Computed values

Within DFT (r2SCAN), an AgHf/HfO<sub>2</sub> stack (remark: a learned potential made the glass) is found to have a work function of the parted electrode of 3.661 eV and a unrelaxed work of separation of 2.353 J/m². a crystalline CuPt/Al<sub>2</sub>O<sub>3</sub> stack, with 2 interfacial O atoms per nm² was studied in DFT (r2SCAN) (remark: a learned potential made the glass), where its work function of the parted electrode equals 5.923 eV and its unrelaxed work of separation equals 1.710 J/m². a crystalline Zr<sub>3</sub>HfC<sub>4</sub>/HfO<sub>2</sub> stack, with 7 interfacial O atoms per nm² was studied in DFT (r2SCAN) (remark: a learned potential made the glass), where its work function of the parted electrode equals 4.972 eV. a Cd<sub>3</sub>Co/HfO<sub>2</sub> stack was studied in DFT (r2SCAN) (remark: a learned potential made the glass), where its work function of the parted electrode equals 3.920 eV and its unrelaxed work of separation equals 0.634 J/m². a largely disordered AlY/ZrO<sub>2</sub> stack was studied in DFT (r2SCAN) (remark: a learned potential made the glass), where its work function of the parted electrode equals 3.039 eV and its unrelaxed work of separation equals 4.102 J/m². a crystalline Mo<sub>3</sub>ZrC<sub>4</sub>/HfO<sub>2</sub> stack, with 7 interfacial O atoms per nm² was studied in DFT (r2SCAN) (remark: a learned potential made the glass), where its work function of the parted electrode equals 5.211 eV. Within DFT (r2SCAN), a crystalline TiVN<sub>2</sub>/HfO<sub>2</sub> stack, with 4.5 interfacial O atoms per nm² (remark: a learned potential made the glass) is found to have a work function of the parted electrode of 6.070 eV. a crystalline Nb<sub>3</sub>TaC<sub>4</sub>/HfO<sub>2</sub> stack, with 4.5 interfacial O atoms per nm² was studied in DFT (r2SCAN) (remark: a learned potential made the glass), where its work function of the parted electrode equals 5.147 eV. Within DFT (r2SCAN), a ZnZr/Al<sub>2</sub>O<sub>3</sub> stack (remark: a learned potential made the glass) is found to have a work function of the parted electrode of 3.597 eV and a unrelaxed work of separation of 2.187 J/m². Within DFT (r2SCAN), crystalline Ti3WC4 on amorphous Al2O3 (remark: a learned potential made the glass) is found to have a work function of the parted electrode of 3.772 eV and a unrelaxed work of separation of 0.934 J/m². largely disordered NiSc on amorphous ZrO2 with 4.5 O/nm² between them was studied in DFT (r2SCAN) (remark: a learned potential made the glass), where its work function of the parted electrode equals 3.360 eV. a ScW/ZrO<sub>2</sub> stack was studied in DFT (r2SCAN) (remark: a learned potential made the glass), where its work function of the parted electrode equals 3.217 eV and its unrelaxed work of separation equals 4.125 J/m². Within DFT (r2SCAN), a crystalline V<sub>3</sub>Ru/Al<sub>2</sub>O<sub>3</sub> stack, with 2 interfacial O atoms per nm² (remark: a learned potential made the glass) is found to have a work function of the parted electrode of 4.692 eV and a unrelaxed work of separation of 2.454 J/m². a W<sub>3</sub>Fe/ZrO<sub>2</sub> stack was studied in DFT (r2SCAN) (remark: a learned potential made the glass), where its work function of the parted electrode equals 4.295 eV and its unrelaxed work of separation equals 3.181 J/m². a crystalline PtTa/Al<sub>2</sub>O<sub>3</sub> stack was studied in DFT (r2SCAN) (remark: a learned potential made the glass), where its work function of the parted electrode equals 4.525 eV and its unrelaxed work of separation equals 3.518 J/m². Within DFT (r2SCAN), a crystalline CrNb/HfO<sub>2</sub> stack, with 7 interfacial O atoms per nm² (remark: a learned potential made the glass) is found to have a work function of the parted electrode of 4.984 eV and a unrelaxed work of separation of 3.132 J/m².